## Zr2PtC (space group P63/mmc)
DFT (r2SCAN) results
crystallographic density D_x: 9.90 g/cm³
energy relative to the most stable decomposition products: 199 meV per atom
cohesion energy: 7.07 eV atom⁻¹
electronic density of states at the Fermi level N(E_F): 0.34 per eV per atom

## CsNa4Hg (space group No. 140)
DFT (r2SCAN) results
crystallographic density D_x: 2.52 g/cm³
cohesion energy: 0.99 eV atom⁻¹

## hexagonal Y2Ni17
DFT (r2SCAN) results
crystallographic density D_x: 8.39 g/cm³
energy relative to the most stable decomposition products: 12 meV per atom
cohesion energy: 4.77 eV atom⁻¹
electronic density of states at the Fermi level N(E_F): 0.98 per eV per atom
observed: density = 8.126 g/cm³ (from lattice constants)

## Ti7Fe9Al2 (space group R-3m)
DFT (r2SCAN) results
crystallographic density D_x: 6.00 g/cm³
energy relative to the most stable decomposition products: 38 meV per atom
cohesion energy: 4.80 eV atom⁻¹
electronic density of states at the Fermi level N(E_F): 0.51 per eV per atom

## KLi5S3 (space group No. 12)
DFT-PBE results
crystallographic density D_x: 1.62 g/cm³
cohesion energy: 3.26 eV atom⁻¹

## Ta2Ru5B4 (space group Pbam)
DFT (r2SCAN) results
crystallographic density D_x: 11.97 g/cm³
energy relative to the most stable decomposition products: 69 meV per atom
cohesion energy: 7.01 eV atom⁻¹
electronic density of states at the Fermi level N(E_F): 0.48 per eV per atom

## FeTa2Se6 (space group No. 162)
r²SCAN+rVV10 results
crystallographic density D_x: 7.33 g/cm³
energy relative to the most stable decomposition products: 33 meV per atom
cohesion energy: 4.91 eV atom⁻¹

## Rb3Pd2Sc3Se10 (space group No. 12), no spin
r²SCAN+rVV10 results
crystallographic density D_x: 4.56 g/cm³
cohesion energy: 4.14 eV atom⁻¹

## RbK3Pt2C4 (space group P63mc)
DFT (r2SCAN) results
crystallographic density D_x: 4.39 g/cm³
energy relative to the most stable decomposition products: 33 meV per atom
cohesion energy: 4.65 eV atom⁻¹

## CsInI2 (space group No. 38)
r²SCAN+rVV10 results
crystallographic density D_x: 4.94 g/cm³
energy relative to the most stable decomposition products: 46 meV per atom
cohesion energy: 2.70 eV atom⁻¹

## chromium sulfide bromide (space group No. 59)
DFT-PBE results
crystallographic density D_x: 3.52 g/cm³
energy relative to the most stable decomposition products: -6 meV per atom
cohesion energy: 3.63 eV atom⁻¹
observed: density = 4.099 g/cm³ (single crystal, 294 K, X-ray density, single-crystal X-ray diffraction)

## LiMn4O8 (space group No. 8)
r²SCAN+U results
crystallographic density D_x: 4.31 g/cm³
energy relative to the most stable decomposition products: 35 meV per atom

## LaIr4B4 (space group No. 86)
DFT-PBE results
crystallographic density D_x: 13.25 g/cm³
energy relative to the most stable decomposition products: -53 meV per atom
cohesion energy: 7.08 eV atom⁻¹
electronic density of states at the Fermi level N(E_F): 0.27 per eV per atom

## Zn2Fe2O5 (space group No. 194)
r²SCAN+U results
crystallographic density D_x: 5.19 g/cm³
energy relative to the most stable decomposition products: 134 meV per atom

## Ti3MoSn2B4 (space group No. 187)
DFT-PBE results
crystallographic density D_x: 6.69 g/cm³
energy relative to the most stable decomposition products: 78 meV per atom
cohesion energy: 6.00 eV atom⁻¹
electronic density of states at the Fermi level N(E_F): 0.45 per eV per atom

## U5C2OS2 (space group R3m)
DFT (r2SCAN) results
crystallographic density D_x: 12.01 g/cm³
cohesion energy: 6.45 eV atom⁻¹
electronic density of states at the Fermi level N(E_F): 0.99 per eV per atom

## AgSiBS4 (space group No. 82)
DFT (r2SCAN) results
crystallographic density D_x: 3.50 g/cm³
energy relative to the most stable decomposition products: 25 meV per atom
cohesion energy: 4.15 eV atom⁻¹

## KNaO (space group No. 129)
DFT (r2SCAN) results
crystallographic density D_x: 2.67 g/cm³
energy relative to the most stable decomposition products: 2 meV per atom
cohesion energy: 2.85 eV atom⁻¹

## YFeH3 (space group Pm-3m)
DFT-PBE results
crystallographic density D_x: 5.55 g/cm³
energy relative to the most stable decomposition products: 85 meV per atom
cohesion energy: 3.59 eV atom⁻¹
electronic density of states at the Fermi level N(E_F): 0.05 per eV per atom

## lithium hexafluorohafnate (space group No. 162)
DFT (r2SCAN) results
crystallographic density D_x: 5.20 g/cm³
energy relative to the most stable decomposition products: -15 meV per atom
cohesion energy: 5.36 eV atom⁻¹

## GdOsSi3 (space group I4mm)
DFT (r2SCAN) results
crystallographic density D_x: 8.26 g/cm³
energy relative to the most stable decomposition products: 20 meV per atom
cohesion energy: 5.85 eV atom⁻¹
electronic density of states at the Fermi level N(E_F): 0.31 per eV per atom

## Fr2CsBr5 (space group No. 12)
r²SCAN+rVV10 results
crystallographic density D_x: 5.20 g/cm³
energy relative to the most stable decomposition products: 37 meV per atom

## Ca2MgSnS4 (space group No. 123)
vdW-DF-cx results
crystallographic density D_x: 3.33 g/cm³
energy relative to the most stable decomposition products: 68 meV per atom
electronic density of states at the Fermi level N(E_F): 0.01 per eV per atom

## MnB2O4 (space group No. 40)
r²SCAN+U results
crystallographic density D_x: 3.95 g/cm³
energy relative to the most stable decomposition products: 72 meV per atom